crystal; space group; case; theory; remark; result
Sb5Ti10Zn; C2; neutral antisite titanium on the antimony sublattice (next to 10 Ti), cell size N_atoms = 32; r²SCAN; doubtful: the average over energy may be far from the value at the Fermi level itself, and can even change the other way; mean density of states in a window of roughly ±0.4 eV centred on E_F 0.870 states/eV per atom
Sr3InO; Pm-3m; Ga substituting for In, 1 in 8; HSE06; -; mean density of states in a window of roughly ±0.4 eV centred on E_F 0.537 states/eV per atom
Pd2Pt5Sc; I4/mmm; -; PBEsol; doubtful: it relaxed to a cell whose proportions differ from the given one's by over 8%; mean density of states in a window of roughly ±0.4 eV centred on E_F 0.895 states/eV per atom
Ag3Au2In2; C2/m; -; HSE06; -; mean density of states in a window of roughly ±0.4 eV centred on E_F 0.234 states/eV per atom
Mo3Ta3W2; R-3m; scandium dopant on a tantalum site, 1 in every 12 substituted; PBEsol; -; mean density of states in a window of roughly ±0.4 eV centred on E_F 0.626 states/eV per atom
HfN2Nb; P-6m2; boron dopant on a nitrogen site (next to 3 Hf and 3 Nb), 1 in every 24 substituted; r²SCAN; -; mean density of states in a window of roughly ±0.4 eV centred on E_F 0.271 states/eV per atom
CaCu2La2O6; I4/mmm; -; r²SCAN+D3(BJ); -; mean density of states in a window of roughly ±0.4 eV centred on E_F 0.146 states/eV per atom
Ba3CaO9Sn2; P-3m1; -; v2-sregTM; -; mean density of states in a window of roughly ±0.4 eV centred on E_F 0.818 states/eV per atom
C4NbTaTi2; P4mm; hafnium dopant on a titanium site (site 1 of 2), 1 in every 8 substituted; optB88-vdW; -; mean density of states in a window of roughly ±0.4 eV centred on E_F 0.291 states/eV per atom
C3Nb2TaTi; R3m; neutral antisite tantalum on the titanium sublattice, cell size N_atoms = 28; MGGAC; -; mean density of states in a window of roughly ±0.4 eV centred on E_F 0.400 states/eV per atom
As4CoFeRh2; Cc; -; LDA; -; mean density of states in a window of roughly ±0.4 eV centred on E_F 0.515 states/eV per atom
quadruple perovskite Cu3LaO12Ru4; -; -; HSE06; -; mean density of states in a window of roughly ±0.4 eV centred on E_F 0.390 states/eV per atom
InIrO4; I41md; neutral indium-site vacancy, cell size N_atoms = 24; vdW-DF-cx; -; mean density of states in a window of roughly ±0.4 eV centred on E_F 0.609 states/eV per atom
Hf2VIn; P4/mmm; -; HISS; -; mean density of states in a window of roughly ±0.4 eV centred on E_F 0.704 states/eV per atom
Te8TiWZr2; C2/m; -; rev-vdW-DF2; -; mean density of states in a window of roughly ±0.4 eV centred on E_F 0.571 states/eV per atom
Be12Mo; I4/mmm; neutral Mo-on-Be antisite (12-fold site), 52-atom cell; r²SCAN; -; mean density of states in a window of roughly ±0.4 eV centred on E_F 0.205 states/eV per atom
PSbTi2; P63/mmc; cadmium dopant on an antimony site, 25% Cd substitution; LDA; -; mean density of states in a window of roughly ±0.4 eV centred on E_F 0.611 states/eV per atom
As2HfNi7; I4/mmm; neutral arsenic-site vacancy, cell size N_atoms = 50; r²SCAN; -; mean density of states in a window of roughly ±0.4 eV centred on E_F 0.447 states/eV per atom
In6Pd; P4/mmm; neutral antisite palladium on the indium sublattice (site 3 of 3), cell size N_atoms = 28; r²SCAN; -; mean density of states in a window of roughly ±0.4 eV centred on E_F 0.401 states/eV per atom
NiAs-type AlAs; -; rhenium dopant on an aluminum site, 1 in every 36 substituted; HSE06; doubtful; mean density of states in a window of roughly ±0.4 eV centred on E_F 0.207 states/eV per atom
CCeMo2Si2; P4/mmm; gallium dopant on a silicon site, 1 in every 8 substituted; r²SCAN; -; mean density of states in a window of roughly ±0.4 eV centred on E_F 1.167 states/eV per atom
MgNi4Zn; F-43m; silver dopant on a zinc site, 1 in every 4 substituted; SG4; -; mean density of states in a window of roughly ±0.4 eV centred on E_F 0.945 states/eV per atom
Al3Hf4; P6/mmm; +3% biaxial strain in the (0001) plane; WC; -; mean density of states in a window of roughly ±0.4 eV centred on E_F 0.511 states/eV per atom
C5NSi5W; P1; middle pair; r²SCAN; -; "mean density of states in a window of roughly ±0.4 eV centred on E_F 0.407 states/eV per atom; pair interaction energy E_int (negative values indicate attraction) -0.002 eV"
C3N4Nb4W3; P3m1; arsenic dopant on a nitrogen site (site 4 of 4), 25% As substitution; HSE06; -; mean density of states in a window of roughly ±0.4 eV centred on E_F 0.203 states/eV per atom
CuInLu; P31m; calcium dopant on a lutetium site, 1 in every 9 substituted; optB88-vdW; -; mean density of states in a window of roughly ±0.4 eV centred on E_F 0.444 states/eV per atom
NbS4Te4W3; Pm; -; LDA; -; mean density of states in a window of roughly ±0.4 eV centred on E_F 0.423 states/eV per atom
HfTe6TiZr; P3m1; -; rVV10; -; mean density of states in a window of roughly ±0.4 eV centred on E_F 0.420 states/eV per atom
CuTi2W; P4/mmm; neutral tungsten-site vacancy, cell size N_atoms = 32; r²SCAN+D3(BJ)-ATM; -; mean density of states in a window of roughly ±0.4 eV centred on E_F 0.991 states/eV per atom
ScTiNi2; P4/mmm; Pt substituting for Ni, 25% Pt; LDA; -; mean density of states in a window of roughly ±0.4 eV centred on E_F 0.954 states/eV per atom
HfMn2Ta; Fm-3m; -; HSE06; -; "mean density of states in a window of roughly ±0.4 eV centred on E_F 0.544 states/eV per atom; spin polarisation in the vicinity of the Fermi level -60.15 %; maximum site-projected spin moment 0.640 Bohr magnetons"
AlPd5Sc2; Pbam; -; MS1; -; mean density of states in a window of roughly ±0.4 eV centred on E_F 0.493 states/eV per atom